Computed values

With DFT-r2SCAN, we obtain for Pd5Sn7 (C2) a minimum Pd–Sn interatomic distance of 2.72 Å.
With r2SCAN+U, we obtain for VS3O9 (Cc) a number of electrons in occupied 3d states per V atom of 3.2, an occupied V 3d band centre relative to the VBM of -1.10 eV, a number of electrons in occupied 3p states per S atom of 1.5, an occupied S 3p band centre relative to the VBM of -7.22 eV, a number of electrons in occupied 2p states per O atom of 4.6 and an occupied O 2p band centre relative to the VBM of -4.99 eV.